Calculated properties

Calculations on Ba$_2$MgB$_6$O$_{12}$ (R$\bar{3}$, no. 148) (temp. 300 K) with r²SCAN yield a cubic forces at classical thermal displacements percent of harmonic of 13, a four phonon percent of heat carrying phonons scattering of 16 and a tunnelling percent of conductivity of 11.
Calculations on isokite (CaMg(PO$_4$)F) (temp. 300 K) with r²SCAN yield a cubic forces at classical thermal displacements percent of harmonic of 14, a four phonon percent of heat carrying phonons scattering of 20 and a tunnelling percent of conductivity of 30.
With r2SCAN+U, we obtain for La2MnGaO6 (P21/c) (at 300 K) a cubic forces at classical thermal displacements percent of harmonic of 15, a four phonon percent of heat carrying phonons scattering of 7 and a tunnelling percent of conductivity of 14.
Calculations on Sc$_3$GaO$_6$ (scandium gallium oxide) (Cmc2$_1$, no. 36) (temp. 300 K) with r²SCAN yield a cubic forces at classical thermal displacements percent of harmonic of 15, a four phonon percent of heat carrying phonons scattering of 6 and a tunnelling percent of conductivity of 15.
With r2SCAN+rVV10, we obtain for BaAgScSe3 (Cmcm) (at 300 K) a cubic forces at classical thermal displacements percent of harmonic of 21, a four phonon percent of heat carrying phonons scattering of 10 and a tunnelling percent of conductivity of 12.
Calculations on Mg$_2$CdZnO$_4$ (magnesium cadmium zinc oxide) (I$\bar{4}$2m, no. 121) (temp. 300 K) with r²SCAN yield a cubic forces at classical thermal displacements percent of harmonic of 20, a four phonon percent of heat carrying phonons scattering of 7 and a tunnelling percent of conductivity of 1.
Calculations on ScInIrO$_6$ (scandium indium iridium oxide) (P$\bar{3}$1c, no. 163) (temp. 600 K) with r²SCAN yield a cubic forces at classical thermal displacements percent of harmonic of 21, a four phonon percent of heat carrying phonons scattering of 9 and a tunnelling percent of conductivity of 10.
With r²SCAN, we obtain for Cd2Si2AsP3 (C2) (at 600 K) a cubic forces at classical thermal displacements percent of harmonic of 24, a four phonon percent of heat carrying phonons scattering of 16 and a tunnelling percent of conductivity of 3.
With r²SCAN, we obtain for CuTiO$_3$ (copper titanium oxide) (P$\bar{1}$, no. 2) (temp. 600 K) a cubic forces at classical thermal displacements percent of harmonic of 22, a four phonon percent of heat carrying phonons scattering of 18 and a tunnelling percent of conductivity of 19.
With r2SCAN+rVV10, we obtain for P2S7 (P21/c) (at 300 K) a cubic forces at classical thermal displacements percent of harmonic of 16, a four phonon percent of heat carrying phonons scattering of 15 and a tunnelling percent of conductivity of 19.
Calculations on Sr2FeSbO6 (P21/c) (at 300 K) with r2SCAN+U yield a cubic forces at classical thermal displacements percent of harmonic of 15, a four phonon percent of heat carrying phonons scattering of 16 and a tunnelling percent of conductivity of 20.
Calculations on SrLaAlO4 (I4mm) (at 300 K) with r²SCAN yield a cubic forces at classical thermal displacements percent of harmonic of 11, a four phonon percent of heat carrying phonons scattering of 6 and a tunnelling percent of conductivity of 4.
With r²SCAN, we obtain for CuZnSnO4 (Imma) (at 600 K) a cubic forces at classical thermal displacements percent of harmonic of 25, a four phonon percent of heat carrying phonons scattering of 10 and a tunnelling percent of conductivity of 6.
With r²SCAN, we obtain for Cu$_2$InGaSe$_4$ (copper indium gallium selenide) (I$\bar{4}$, no. 82) (temp. 300 K) a cubic forces at classical thermal displacements percent of harmonic of 22, a four phonon percent of heat carrying phonons scattering of 15 and a tunnelling percent of conductivity of 2.
With r²SCAN, we obtain for ilmenite-type MgGeO$_3$ (R$\bar{3}$, no. 148) (temp. 300 K) a cubic forces at classical thermal displacements percent of harmonic of 12, a four phonon percent of heat carrying phonons scattering of 3 and a tunnelling percent of conductivity of 2.
With r²SCAN, we obtain for BaCu$_2$O$_3$ (barium copper oxide) (Cmmm, no. 65) (temp. 300 K) a cubic forces at classical thermal displacements percent of harmonic of 21, a four phonon percent of heat carrying phonons scattering of 7 and a tunnelling percent of conductivity of 4.
Calculations on Y$_3$Bi$_5$O$_{12}$ (yttrium bismuth oxide) (I$\bar{4}$3m, no. 217) (temp. 300 K) with r²SCAN yield a cubic forces at classical thermal displacements percent of harmonic of 16, a four phonon percent of heat carrying phonons scattering of 8 and a tunnelling percent of conductivity of 38.
Calculations on CeSI (Pbca, no. 61) (temp. 600 K) with r2SCAN+rVV10 yield a cubic forces at classical thermal displacements percent of harmonic of 25, a four phonon percent of heat carrying phonons scattering of 11 and a tunnelling percent of conductivity of 27.
Calculations on CaHf(BO$_3$)$_2$ (R$\bar{3}$, no. 148) (temp. 600 K) with r²SCAN yield a cubic forces at classical thermal displacements percent of harmonic of 19, a four phonon percent of heat carrying phonons scattering of 9 and a tunnelling percent of conductivity of 12.
Calculations on Cr2ZrS4 (C2/m) (at 600 K) with r²SCAN yield a cubic forces at classical thermal displacements percent of harmonic of 28, a four phonon percent of heat carrying phonons scattering of 6 and a tunnelling percent of conductivity of 10.
Calculations on CoPdF$_6$ (cobalt palladium fluoride) (R$\bar{3}$, no. 148) (temp. 300 K) with r2SCAN+U yield a cubic forces at classical thermal displacements percent of harmonic of 17, a four phonon percent of heat carrying phonons scattering of 8 and a tunnelling percent of conductivity of 3.
Calculations on Mg$_2$GeO$_4$ (Pnma, no. 62) (temp. 300 K) with r²SCAN yield a cubic forces at classical thermal displacements percent of harmonic of 15, a four phonon percent of heat carrying phonons scattering of 6 and a tunnelling percent of conductivity of 5.
Calculations on Na$_4$BiPu$_3$S$_8$ (sodium bismuth plutonium sulfide) (R$\bar{3}$m, no. 166) (temp. 300 K) with r²SCAN yield a cubic forces at classical thermal displacements percent of harmonic of 20 and a four phonon percent of heat carrying phonons scattering of 8.
Calculations on Ba$_3$FeRu$_2$O$_9$ (barium iron ruthenium oxide) (P6$_3$/mmc, no. 194) (temp. 600 K) with r2SCAN+U yield a cubic forces at classical thermal displacements percent of harmonic of 25, a four phonon percent of heat carrying phonons scattering of 10 and a tunnelling percent of conductivity of 24.
With r2SCAN+rVV10, we obtain for Ca$_5$SnTe$_6$ (calcium tin telluride) (C2/m, no. 12) (temp. 300 K) a cubic forces at classical thermal displacements percent of harmonic of 22 and a four phonon percent of heat carrying phonons scattering of 12.
With r²SCAN, we obtain for orthorhombic perovskite YGaO$_3$ (temp. 300 K) a cubic forces at classical thermal displacements percent of harmonic of 14, a four phonon percent of heat carrying phonons scattering of 5 and a tunnelling percent of conductivity of 8.
Calculations on NiSnO$_3$ (nickel tin oxide) (R$\bar{3}$, no. 148) (temp. 300 K) with r2SCAN+U yield a cubic forces at classical thermal displacements percent of harmonic of 14, a four phonon percent of heat carrying phonons scattering of 4 and a tunnelling percent of conductivity of 2.
With r²SCAN, we obtain for Rb2Cd(SeO3)2 (R-3m) (at 300 K) a cubic forces at classical thermal displacements percent of harmonic of 18, a four phonon percent of heat carrying phonons scattering of 22 and a tunnelling percent of conductivity of 20.
Calculations on LaCo3Cr4O12 (Im-3) (at 300 K) with r2SCAN+U yield a cubic forces at classical thermal displacements percent of harmonic of 13, a four phonon percent of heat carrying phonons scattering of 4 and a tunnelling percent of conductivity of 4.
Calculations on La2YSbO7 (Imma) (at 300 K) with r²SCAN yield a cubic forces at classical thermal displacements percent of harmonic of 15, a four phonon percent of heat carrying phonons scattering of 14 and a tunnelling percent of conductivity of 19.
Calculations on MgAs$_2$O$_4$ (P4$_2$/mbc, no. 135) (temp. 600 K) with r²SCAN yield a cubic forces at classical thermal displacements percent of harmonic of 22, a four phonon percent of heat carrying phonons scattering of 18 and a tunnelling percent of conductivity of 17.
Calculations on ZnSe (R3m) (at 300 K) with r²SCAN yield a cubic forces at classical thermal displacements percent of harmonic of 22, a four phonon percent of heat carrying phonons scattering of 15 and a tunnelling percent of conductivity of 2.